Calculated properties

Compound & System & Functional & Remark & Result \\
\hline
gas-phase dissociation IrCp(chd) → Ir(chd) + Cp & chd: 1,3-cyclohexadiene & PBE0-D3(BJ)//ωB97X-D3(BJ) & not checked against measurements & D_0 5.45 eV \\
alpha-cristobalite SiO2 (101) surface carrying 4.9 × 10¹⁴ single silanols/cm² & band of the Zr-Cl stretch of Cl bonded to Zr (mixed with the skeletal bend at Hf bonded to five O; one mode per cell) at the reacting site after the step Hf-O-H* + ZrCl4 → Hf-O-ZrCl3* + HCl (earlier: HfCl4 binds at O-H and loses Cl as HCl, then H2O replaces the grafted group's Cl with OH, releasing HCl (three times)), 1.6 nm² cell & r²SCAN+rVV10 & such values missed their lab check in r2SCAN+rVV10; the product may have lower forms; less sure, as it couples to atoms that were held & harmonic frequency ω 309 cm⁻¹ \\
Al_B–V_N complex in free-standing monolayer h-BN & - & rev-vdW-DF2 & - & charge state with the lowest formation energy at midgap EF 0.00 e \\
MeC(NMe)2* + H2O* → MeC(NMe)(NHMe)* + OH* on Ru(10-15) & HMe-amd: N,N'-dimethylacetamidine, Me-amd: N,N'-dimethylacetamidinate & harmonic transition-state theory on r²SCAN+rVV10//rev-vdW-DF2 & the same calculation in rev-vdW-DF2 missed its lab check on barriers; no saddle, as the path falls straight to the products & common logarithm of the rate constant of the forward reaction in s⁻¹ per site, at 200 °C and unit coverages 7.6; common logarithm of the rate constant of the forward reaction in s⁻¹ per site, at 300 °C and unit coverages 8.2; common logarithm of the rate constant of the forward reaction in s⁻¹ per site, at 400 °C and unit coverages 8.6; log10 of the reverse rate coefficient in s⁻¹ per surface site at 300 °C, for unit coverages of the reacting species 7.1 \\
H atom transfer from adsorbed CH3NH2 to the Al-terminated RuAl(100) surface, leaving CH3NH* & - & RPBE//rev-vdW-DF2 & the program warned about an electronic state & activation energy from the adsorbed reactant 1.11 eV \\
O* on Ir(111) with 9.7 pre-adsorbed O* per nm² & 1.03 nm² cell & rev-vdW-DF2 & this method missed its lab check on clean surfaces; the search may have missed a lower arrangement of the layer & formation energy w.r.t. H2O(g) + H2(g) 1.60 eV; ΔE_ads relative to the clean surface (positive = weaker adsorption) 1.16 eV \\
clean TiN(100) surface & reaction CF3C2H4SH → C3H4F3S* + H* (by S-H scission, on the surface's metal atoms), 1.16 nm² cell & r²SCAN+rVV10 & not checked against measurements & ΔEr for forming the adsorbed products from the non-interacting reactants -1.43 eV \\
reaction ZnCl2(PH3)(g) → ZnCl2(g) + PH3(g) & - & CCSD(T)//ωB97X-D3(BJ) & not checked against measurements & D_0 0.39 eV \\
exposed (100) plane of delta-phase ZnCl2 & reaction Zn* + THF(g) → Zn(THF)* at a top Zn atom (originally bonded to 4 Cl), 1.82 nm² cell & r²SCAN+rVV10 & not checked against measurements & reaction energy of the ligand's uptake -0.71 eV \\
bcc W(110) with one adsorbed Si atom per cell & 114 Å² surface cell & PBEsol + spin-orbit coupling + Boltzmann transport & the same calculation in r2SCAN missed its lab check & diffuse scattering fraction 1 - p (0 for specular scattering) 0.351; resistivity increase due to surface scattering times film thickness, per surface, for thick films, averaged over the direction of current flow 5.53 μΩ cm nm; thickness-normalised excess resistivity Δρ·d for one surface of a thick film, current in the [001] direction 6.77 μΩ cm nm; thickness-normalised excess resistivity Δρ·d for one surface of a thick film, current in the [1-10] direction 4.28 μΩ cm nm; effective diffuse-scattering area per defect 32.2 Å²; Δ(ρd) at 1 defect/nm², relative to the clean surface 5.08 μΩ cm nm \\
the aqueous cleavage of the Si-O bond of Si(OSiH3)3-OH (a cluster model of SiO2) by HF & 3 further explicit waters, etchant at 1 mol/L, associative path & ωB97M-V/SMD//B3LYP-D4 & this method missed its lab check; the change with temperature is unreliable & Gibbs free energy of activation ΔG‡ at 80 °C for the greatest climb from the reactants or any previously reached minimum 70.7 kJ/mol; log10 k (Eyring, per bond, k in s⁻¹, 80 °C, 1 M etchant) 2.4 \\
outward diffusion of H at the Al-terminated γ-TiAl(110) surface & indices of the four-atom cell, 1.5 H atoms/nm², from its most stable site 2.15 to 4.3 Å deep to that up to 2.15 Å deep & r²SCAN+rVV10 on rescaled rev-vdW-DF2 geometries & not checked against measurements; the slab may have a lower magnetic state & ZPE-uncorrected overall barrier 0.19 eV \\